First-principles data

HSE06 at r2SCAN's lattice predicts that C on O's site next to N on O's site in β-Ga2O3 in C2/m (charge +3, at a 3-fold site of O, C1 symmetry, local vibrational mode: the highest of 2, shared by the defect's C and N) (remark: its lab check passed, but had no case like this; the structure may be metastable in r2SCAN) has a harmonic frequency ω of 1541 cm-1. r2SCAN+rVV10 gives a gain peak (mostly the Ge-H stretch of GeH3 bonded to Si) in the infrared difference spectrum (after less before, reacting groups only, field normal to the surface, 20 cm-1 line width) of the step GeH4(g) → GeH3* + H* (at the two atoms of one dimer (bare Si and bare Si)) on clean Si0.25Ge0.75(001)-2×1 (2.5 nm² cell) (remark: the product may have lower forms) a harmonic frequency ω of 2134 cm-1. ωB97X-D3(BJ) gives gaseous AlClBr⁻ (singlet, anion of: bromochloroaluminium) a harmonic wavenumber of normal mode 1 of 3 in order of increasing frequency of 118 cm-1, a harmonic wavenumber of normal mode 2 of 3 in order of increasing frequency of 283 cm-1 and a harmonic wavenumber of normal mode 3 of 3 in order of increasing frequency of 367 cm-1. ωB97X-D3(BJ) predicts that gaseous TiOF⁺ (singlet, cation of: fluorooxotitanium) has a harmonic wavenumber of normal mode 1 of 3 in order of increasing frequency of 298 cm-1, a harmonic wavenumber of normal mode 2 of 3 in order of increasing frequency of 836 cm-1 and a harmonic wavenumber of normal mode 3 of 3 in order of increasing frequency of 1207 cm-1. rev-vdW-DF2 predicts that the band of the twist of NH2 bonded to Al and Hf (mixed with the bend of NH bonded to three Al; wag of NH2 bonded to Al and Hf; one mode per cell) at the reacting site after the step N-H* + HfCl4 → N-HfCl3* + HCl on AlN(10$\bar{1}$0) with 1 ML NH$_{2}$ atop surface Al and 1 ML H atop surface N (one per site) (slab model with a cell area of 0.9 nm²) (remark: the product may have lower forms) has a harmonic frequency ω of 842 cm-1. PBEsol at r2SCAN's lattice predicts that N on As's site next to a vacancy of As in zinc-blende GaAs in F-43m (charge -1, C1 symmetry, local vibrational mode: the 2nd highest of 3) has a harmonic frequency calculated in the 64-atom host supercell with one k-point of 434 cm-1. HSE06 at r2SCAN's lattice predicts that the Sn$_\text{Hf}$–Si$_\text{Hf}$ center in monoclinic HfO$_{2}$ in P2$_{1}$/c (charge 0, C1 symmetry, local vibrational mode: the 3rd highest of 3) (remark: its lab check passed, but had no case like this; may lie within the host's longitudinal optical band) has a harmonic frequency ω of 858 cm-1. rev-vdW-DF2 predicts that the band of the antisymmetric Mo-Cl stretch of Cl bonded to Mo (mixed with the skeletal bend at Mo bonded to four Cl and N; one mode per cell) at the reacting site before the step N-MoCl4* + NH3 → N-MoCl3(NH2)* + HCl (earlier: MoCl5 binds at N-H and loses Cl as HCl; one surface proton had also moved) on β-Si$_{3}$N$_{4}$(0001) covered with NH$_{2}$ (6.0 nm⁻²) and NH (6.0 nm⁻²) (slab model with a cell area of 1.5 nm²) (remark: such values missed their lab check in r2SCAN+rVV10; less sure, as it couples to atoms that were held) has a harmonic frequency ω of 370 cm-1. ωB97X-D3(BJ) predicts that gaseous WCl2 (name: tungsten dichloride) (remark: a ground state's spin is unsure) has a harmonic wavenumber of normal mode 1 of 3 in order of increasing frequency of 64 cm-1, a harmonic wavenumber of normal mode 2 of 3 in order of increasing frequency of 393 cm-1 and a harmonic wavenumber of normal mode 3 of 3 in order of increasing frequency of 403 cm-1. r2SCAN meta-GGA predicts that Sc on Hf's site next to interstitial H in HfZrO4 in Pc (polar orthorhombic phase, Hf and Zr in alternate (001) planes, charge -2, C1 symmetry, local vibrational mode: the 2nd highest of 3) has a harmonic frequency ω of 1329 cm-1 and a harmonic vibrational frequency of the deuterated defect (H → D) of 958 cm-1. ωB97X-D3(BJ) gives gaseous PHF (name: fluorohydridophosphorus) a harmonic wavenumber of normal mode 1 of 3 in order of increasing frequency of 844 cm-1, a harmonic wavenumber of normal mode 2 of 3 in order of increasing frequency of 984 cm-1 and a harmonic wavenumber of normal mode 3 of 3 in order of increasing frequency of 2378 cm-1. DFT (PBEsol) predicts that the band of the symmetric C-H stretch of CH2 bonded to C and S (one mode per cell) at the reacting site after the step EtSH → SEt* + H* (EtSH dissociates at a bond to H) on clean Co(0001) (slab model with a cell area of 0.8 nm²) (remark: such values missed their lab check in r2SCAN+rVV10; the product may have lower forms) has a harmonic frequency ω of 2975 cm-1. ωB97X-D3(BJ) predicts that gaseous [(CuBr)2]⁻ (doublet, rearranged, anion of: copper monobromide dimer) has a harmonic wavenumber of normal mode 1 of 6 in order of increasing frequency of 50 cm-1, a harmonic wavenumber of normal mode 2 of 6 in order of increasing frequency of 76 cm-1, a harmonic wavenumber of normal mode 3 of 6 in order of increasing frequency of 98 cm-1, a harmonic wavenumber of normal mode 4 of 6 in order of increasing frequency of 146 cm-1, a harmonic wavenumber of normal mode 5 of 6 in order of increasing frequency of 187 cm-1 and a harmonic wavenumber of normal mode 6 of 6 in order of increasing frequency of 314 cm-1. r2SCAN meta-GGA gives the H$_\text{i}$–O$_\text{N}$ center in wurtzite GaN in P6$_{3}$mc (charge 0, Cs symmetry, local vibrational mode: the 2nd highest of 4) a harmonic frequency ω of 1291 cm-1, a harmonic vibrational frequency of the deuterated defect (H → D) of 940 cm-1 and a harmonic frequency ω with the defect oxygen atom labeled as ¹⁸O instead of ¹⁶O of 1289 cm-1. DFT (PBEsol) gives the H$_\text{i}$–Nb$_\text{Mo}$ center in molybdenite (MoS$_{2}$) in P6$_{3}$/mmc (2H polytype, at the measured lattice, charge 0, Cs symmetry, local vibrational mode: the highest of 3, mainly a stretch of S-H) (remark: the structure may be metastable in r2SCAN) a harmonic frequency ω of 2304 cm-1. rev-vdW-DF2 predicts that the band of the Si-O stretch of OH bonded to Si (mixed with the bend of OH bonded to Si; motion of the slab's own bonds; 4 modes per cell) at the reacting site before the step O-H* + Hf(NEtMe)4 → O-Hf(NEtMe)3* + HNEtMe on α-cristobalite SiO$_{2}$(101) slab bearing 4.9 single silanols (≡Si-OH) per square nanometer of surface (slab model with a cell area of 1.6 nm²) (remark: such values missed their lab check in r2SCAN+rVV10) has an intensity-weighted centroid of the harmonic frequencies of 893 cm-1.